| Formula | Space group | Case | Method | Remark | Result |
|---|---|---|---|---|---|
| Al2O3 on cation-terminated In0.5Ga0.5As(001) | - | O atom (bonded to 3 Al at 1.78 to 1.79 Å; 2.5 Å from the defect's centre; 5.7 Å into the amorphous Al2O3 from the interface) at an O vacancy (charge +2; 4.5 Å into the amorphous Al2O3 from the interface) in a stack | r²SCAN ΔSCF on HSE06 geometries | atoms' shifts narrowly missed their lab check; one small model of the interface; the alloy is an ordered stand-in | ΔEB(O 1s) relative to the same atom in the defect-free system 1.72 eV |
| the reactant complex of the gas-phase protolysis NbF5 + H2O2 → Nb(OOH)F4 + HF | - | singlet | ωB97M-V//ωB97X-D3(BJ) | not checked against measurements | H_rel (298 K, separated reactants as zero) -72.4 kJ mol⁻¹ |
| TiSi2 | Fddd | interstitial He, another low site, He next to 2 Ti and 1 Si, 1.34 Å from the nearest ideal Si site | r²SCAN | - | ħω_min of the three He normal modes (frozen host) 50 meV; intermediate ħω of the three localized He modes in a rigid host lattice 61 meV; highest of the three localised-mode energies of helium (frozen host) 106 meV |
| clean Cu(111) surface | - | reaction Hf(NMe2)4 → C8H23HfN4* + H* (by C-H scission; Hf(NMe2)4 = tetrakis(dimethylamido)hafnium) at a full inhibitor layer of acetic acid (bound by AcOH → C2H3O2* + ½ H2; 6.7 per nm²), surface cell area 1.48 nm², p = 10 Pa | transition-state theory on optB88-vdW//r²SCAN+rVV10 | not checked against measurements; the inhibitors move aside, over an unknown barrier; with estimated vibrations | Arrhenius Ea of the reaction from the adsorbed state at 250 °C 1.26 eV; base-10 logarithm of the unimolecular rate constant from the adsorbed state in s⁻¹ at 250 °C -2.3; decadic logarithm of the reverse reaction rate constant, k in s⁻¹, at 250 °C 2.9; log10 of the reaction probability at 250 °C -15.2 |
| F-43m GaAs containing 8.1×10²⁰ cm⁻³ of Si_As defects (3.7% of As sites) | - | non-SOC calculation, ordered array of neutral impurities, host at its undoped r2SCAN lattice constants | TASK on r²SCAN geometries | the same calculation in HSE06 missed its lab check | calculated Eg(doped) − Eg(undoped), taken between host-like band edges -0.049 eV |
| SiO on the Mo/Si-terminated (110) surface of tetragonal MoSi2 | - | - | detailed balance with unit sticking on rev-vdW-DF2 | this method missed its lab check on binding energies | log10 of the desorption rate constant in s⁻¹ at 200 °C -8.1; log10 of the desorption rate constant in s⁻¹ at 300 °C -3.8; log10 of the desorption rate constant in s⁻¹ at 400 °C -0.8 |
| Hf0.5Zr0.5O2 in the tetragonal P42/nmc structure with La replacing 6.25% of the cations, charge-balanced by vacancies on 1.56% of the O sites | - | in-plane lattice fixed to the polar phase's (111) plane at +2% biaxial strain, most stable orientation of this phase, one Hf15Zr15La2O63 special quasirandom structure | r²SCAN+rVV10 | not checked against measurements; the tetragonal cell is distorted, and is tetragonal only on average | shortest lattice parameter of the pseudocubic cell 5.128 Å; length of the middle pseudocubic axis 5.141 Å; largest pseudocubic lattice parameter 5.263 Å |
| gas-phase dissociation C5Me5H → C10H15 (SMILES [CH2]C1=C(C)C(C)C(C)=C1C) + H | - | parent molecule: pentamethylcyclopentadiene | B2GP-PLYP-D3(BJ)//ωB97X-D3(BJ) | not checked against measurements | dissociation energy at 0 K 3.61 eV |
| bare Ir(111) | - | Cl atom (in Cl2Ti; bonded to Ti, and to Ir of the surface) of the adsorbed product of the step TiCl3* → TiCl2* + Cl* (earlier: TiCl4 dissociates at its bond to Cl), coverage 0.98 per nm² | RPBE ΔSCF on r²SCAN+rVV10 geometries | its lab check passed, but had no case like this; the product may have lower forms | BE(Cl 2p3/2) relative to the Fermi edge with single-line experimental calibration 198.58 eV |
| gaseous Si2HCl5 | - | name: pentachlorodisilane | binary-encounter-Bethe (BEB) theory on Hartree-Fock orbitals with an ωB97M-V threshold | - | total electron ionization (EI) cross-section maximum 20.1 Å² |
| gas-phase dissociative ionization e⁻ + Cu(hfac) → Cu + hfac⁺ (rearranged) + 2 e⁻ | - | hfac: hexafluoroacetylacetonato | r²SCAN-D4//ωB97X-D3(BJ) | not checked against measurements | thermochemical threshold at 0 K 13.88 eV |
| F-43m InAs containing 2.8×10²⁰ cm⁻³ of Bi_As defects (1.56% of As sites) | - | periodically repeated neutral impurity, at the pure host's r2SCAN+rVV10 lattice constants, SOC not included | TASK on r²SCAN geometries | not checked against measurements | EV(doped) − EV(undoped) with the host cores aligned 0.044 eV; fraction of spectral weight preserved at the valence band edge 95 %; Bi contribution to the valence band maximum 4.9 %; doping-induced conduction band edge shift (aligned at the host cores) 0.009 eV; Bloch character retained by the conduction band edge 99 %; Bi contribution to the conduction band minimum 0.6 % |